{"compound": "BaTiO3(001) thin-film capacitor (polar tetragonal P4mm phase) with Rh-terminated RhAl(001) electrodes at zero bias (short circuit)", "system": "film: 17 cation layers, termination: BaO, electrodes: RhAl (CsCl prototype) strained to the film, model: abrupt single-domain", "method": "PBEsol on r2SCAN+rVV10 geometries", "remark": "the same calculation in HSE06 missed its lab check; the electrode is strained by up to 5.7%", "E_C − E_F at the interface that the polarisation points away from [eV]": 0.32, "Φ_n (P pointing toward the interface) [eV]": 0.41, "depth of the valence-band maximum below the electrode Fermi level (P away from the interface) [eV]": 1.51, "E_F − E_V at the interface that the polarisation points towards [eV]": 1.42}
{"compound": "short-circuited WN/wz-Al0.67Sc0.33N/WN heterostructure (N-terminated electrodes, all layers (0001)-oriented)", "system": "8 cation layers thick, ordered alloy with zigzag minority-cation chains, NiAs-type WN strained to match the film, abrupt interfaces, single domain", "method": "TASK on r2SCAN+rVV10 geometries", "remark": "the same calculation in HSE06 missed its lab check; an electrode reconstructed; a band edge is near the Fermi level in r2SCAN+rVV10, so carriers may spill into the film", "E_C − E_F at the interface that the polarisation points away from [eV]": 3.26, "Φ_n (P pointing toward the interface) [eV]": 3.72, "depth of the valence-band maximum below the electrode Fermi level (P away from the interface) [eV]": 0.72, "E_F − E_V at the interface that the polarisation points towards [eV]": 0.26}
{"compound": "wurtzite AlN(0001) capacitor with Ru(0001) electrodes under short-circuit boundary conditions", "system": "6 cation planes thick, hcp Ru strained to fit the film, abrupt single-domain model", "method": "TASK on r2SCAN+rVV10 geometries", "remark": "the same calculation in HSE06 missed its lab check; the film is so thin that its interfaces distort its middle; sensitive to the k-mesh", "E_C − E_F at the interface that the polarisation points away from [eV]": 3.90, "Φ_n (P pointing toward the interface) [eV]": 4.02, "depth of the valence-band maximum below the electrode Fermi level (P away from the interface) [eV]": 2.12, "E_F − E_V at the interface that the polarisation points towards [eV]": 1.99}
{"compound": "capacitor at V = 0 (film: wurtzite Al0.75Sc0.25N (0001), both electrodes: TaC (111) with Ta termination)", "system": "idealized single-domain stack with sharp interfaces, film of 8 cation planes with minority cations ordered in zigzag chains, its in-plane lattice imposed on TaC (NaCl prototype)", "method": "RPBE on r2SCAN+rVV10 geometries", "remark": "the same calculation in HSE06 missed its lab check", "E_C − E_F at the interface that the polarisation points away from [eV]": 1.48, "Φ_n (P pointing toward the interface) [eV]": 0.65, "depth of the valence-band maximum below the electrode Fermi level (P away from the interface) [eV]": 2.12, "E_F − E_V at the interface that the polarisation points towards [eV]": 2.95}
{"compound": "capacitor at V = 0 (film: wurtzite Zn0.67Mg0.33O (0001), both electrodes: TiN (111) with N termination)", "system": "idealized single-domain stack with sharp interfaces, film of 8 cation planes with minority cations ordered in zigzag chains, its in-plane lattice imposed on TiN (NaCl prototype)", "method": "r2SCAN+rVV10", "remark": "the same calculation in HSE06 missed its lab check; the electrode is strained by up to 6.1%; an electrode reconstructed; a band edge is near the Fermi level in r2SCAN+rVV10, so carriers may spill into the film", "E_C − E_F at the interface that the polarisation points away from [eV]": 0.25, "Φ_n (P pointing toward the interface) [eV]": 1.09, "depth of the valence-band maximum below the electrode Fermi level (P away from the interface) [eV]": 1.88, "E_F − E_V at the interface that the polarisation points towards [eV]": 1.04}
{"compound": "(001)-oriented polar orthorhombic HfO2 (space group Pca2_1) between short-circuited (110)-oriented tungsten electrodes", "system": "8-cation-plane slab, tungsten in the bcc structure strained in plane to fit the ferroelectric, abrupt interfaces, no domain walls, polarization taken relative to the cubic CaF2-type phase", "method": "PBEsol with a finer k-mesh on r2SCAN+rVV10 geometries", "remark": "the same calculation in HSE06 missed its lab check", "E_C − E_F at the interface that the polarisation points away from [eV]": 1.68, "Φ_n (P pointing toward the interface) [eV]": 1.94, "depth of the valence-band maximum below the electrode Fermi level (P away from the interface) [eV]": 2.73, "E_F − E_V at the interface that the polarisation points towards [eV]": 2.47}
{"compound": "a shorted capacitor of tetragonal (P42/nmc) Hf0.5Zr0.5O2 (100) between W(110) electrodes", "system": "8 cation planes thick, ordered alloy, clamped to the polar phase's lattice, pseudocubic indices, fourfold axis in the plane along the polar phase's long axis, bcc W strained to fit the film, abrupt single-domain model", "method": "PBEsol with a finer k-mesh on r2SCAN+rVV10 geometries", "remark": "the same calculation in HSE06 missed its lab check", "average electron Schottky barrier of the top and bottom interfaces [eV]": 0.93, "hole injection barrier averaged over the top and bottom electrodes [eV]": 3.33}
{"compound": "polar Pca2_1 Hf0.5Zr0.5O2(001) slab between the Ti faces of two TiN(111) electrodes shorted together", "system": "ordered-alloy film of 8 cation layers, rocksalt TiN strained to the film lattice, monodomain with sharp interfaces, P relative to cubic fluorite, 1/2 N added per outermost cation at the top interface, P directed toward the top electrode", "method": "HSE06 band edges on the r2SCAN+rVV10 line-up", "remark": "this method missed its lab check; a band edge is near the Fermi level in r2SCAN+rVV10, so carriers may spill into the film", "E_C − E_F at the interface that the polarisation points away from [eV]": 1.25, "Φ_n (P pointing toward the interface) [eV]": 0.72, "depth of the valence-band maximum below the electrode Fermi level (P away from the interface) [eV]": 4.49, "E_F − E_V at the interface that the polarisation points towards [eV]": 5.02}
{"compound": "MFM capacitor at 0 V (ferroelectric: tetragonal P4mm KNbO3 (001), both electrodes: Pt (001))", "system": "17 cation planes thick, ending in NbO2, fcc Pt strained to fit the film, abrupt single-domain model", "method": "LDA on r2SCAN+rVV10 geometries", "remark": "the same calculation in HSE06 missed its lab check; sensitive to the k-mesh; carriers spilled into the film in r2SCAN+rVV10, so barriers and fields reflect a pinned band edge, not the interface", "E_C − E_F at the interface that the polarisation points away from [eV]": -0.03, "Φ_n (P pointing toward the interface) [eV]": -0.49, "depth of the valence-band maximum below the electrode Fermi level (P away from the interface) [eV]": 1.55, "E_F − E_V at the interface that the polarisation points towards [eV]": 2.01}
{"compound": "BaTiO3(001) thin-film capacitor (polar tetragonal P4mm phase) with Ru-terminated RuAl(001) electrodes at zero bias (short circuit)", "system": "film: 17 cation layers, termination: BaO, electrodes: RuAl (CsCl prototype) strained to the film, model: abrupt single-domain", "method": "r2SCAN+rVV10", "remark": "the same calculation in HSE06 missed its lab check; the electrode is strained by up to 5.9%; carriers spilled into the film in r2SCAN+rVV10, so barriers and fields reflect a pinned band edge, not the interface", "E_C − E_F at the interface that the polarisation points away from [eV]": 0.03, "Φ_n (P pointing toward the interface) [eV]": -0.19, "depth of the valence-band maximum below the electrode Fermi level (P away from the interface) [eV]": 2.19, "E_F − E_V at the interface that the polarisation points towards [eV]": 2.40}
{"compound": "MFM capacitor at 0 V (ferroelectric: tetragonal P4mm BaTiO3 (001), both electrodes: Au (001))", "system": "17 cation planes thick, ending in TiO2, fcc Au strained to fit the film, abrupt single-domain model", "method": "PBEsol with a finer k-mesh on r2SCAN+rVV10 geometries", "remark": "the same calculation in HSE06 missed its lab check; sensitive to the k-mesh; carriers spilled into the film in r2SCAN+rVV10, so barriers and fields reflect a pinned band edge, not the interface", "E_C − E_F at the interface that the polarisation points away from [eV]": -0.04, "Φ_n (P pointing toward the interface) [eV]": -0.25, "depth of the valence-band maximum below the electrode Fermi level (P away from the interface) [eV]": 1.84, "E_F − E_V at the interface that the polarisation points towards [eV]": 2.05}
{"compound": "polar Pca2_1 HfO2(001) slab between the Nb faces of two NbN(111) electrodes shorted together", "system": "8-cation-layer film, NaCl-type NbN coherently strained to it, single domain, atomically abrupt interfaces, cubic fluorite as the polarization reference", "method": "r2SCAN+rVV10", "remark": "the same calculation in HSE06 missed its lab check", "E_C − E_F at the interface that the polarisation points away from [eV]": 1.40, "Φ_n (P pointing toward the interface) [eV]": 2.04, "depth of the valence-band maximum below the electrode Fermi level (P away from the interface) [eV]": 3.61, "E_F − E_V at the interface that the polarisation points towards [eV]": 2.97}
{"compound": "a shorted capacitor of tetragonal (P4mm) PbTiO3 (001) between Pt(001) electrodes", "system": "17 cation planes thick, ending in TiO2, at -2% biaxial strain, fcc Pt strained to fit the film, abrupt single-domain model", "method": "RPBE on r2SCAN+rVV10 geometries", "remark": "the same calculation in HSE06 missed its lab check", "E_C − E_F at the interface that the polarisation points away from [eV]": 1.04, "Φ_n (P pointing toward the interface) [eV]": 1.26, "depth of the valence-band maximum below the electrode Fermi level (P away from the interface) [eV]": 0.80, "E_F − E_V at the interface that the polarisation points towards [eV]": 0.58}
{"compound": "short-circuited Ta(111)/wurtzite Al0.67Sc0.33N(0001)/Ta(111) capacitor", "system": "8 cation planes thick, ordered alloy with zigzag chains of the rarer cation, bcc Ta strained to fit the film, single domain", "method": "PBEsol on r2SCAN+rVV10 geometries", "remark": "the same calculation in HSE06 missed its lab check; the electrode is strained by up to 5.3%; an electrode reconstructed; an interface reacted", "E_C − E_F at the interface that the polarisation points away from [eV]": 0.83, "Φ_n (P pointing toward the interface) [eV]": 0.39, "depth of the valence-band maximum below the electrode Fermi level (P away from the interface) [eV]": 1.82, "E_F − E_V at the interface that the polarisation points towards [eV]": 2.26}
{"compound": "a shorted capacitor of polar (Pca21) Hf0.5Zr0.5O2 (001) between Mo(110) electrodes", "system": "8 cation planes thick, ordered alloy, bcc Mo strained to fit the film, abrupt single-domain model, polarization counted from cubic fluorite, with 1/2 O added and 1/2 H added for each outermost cation at its top interface, polarized away from the top interface", "method": "LDA on r2SCAN+rVV10 geometries", "remark": "the same calculation in HSE06 missed its lab check", "E_C − E_F at the interface that the polarisation points away from [eV]": 1.49, "Φ_n (P pointing toward the interface) [eV]": 1.13, "depth of the valence-band maximum below the electrode Fermi level (P away from the interface) [eV]": 2.49, "E_F − E_V at the interface that the polarisation points towards [eV]": 2.85}
{"compound": "a shorted capacitor of wurtzite Al0.67Sc0.33N (0001) between Ti-ended TiN(111) electrodes", "system": "8 cation planes thick, ordered alloy with zigzag chains of the rarer cation, rock-salt TiN strained to fit the film, single domain, with 1/3 N added for each outermost cation at its top interface, polarized toward the top interface", "method": "HSE06 band edges on the r2SCAN+rVV10 line-up", "remark": "this method missed its lab check; the electrode is strained by up to 5.6%", "E_C − E_F at the interface that the polarisation points away from [eV]": 1.00, "Φ_n (P pointing toward the interface) [eV]": 1.98, "depth of the valence-band maximum below the electrode Fermi level (P away from the interface) [eV]": 3.28, "E_F − E_V at the interface that the polarisation points towards [eV]": 2.30}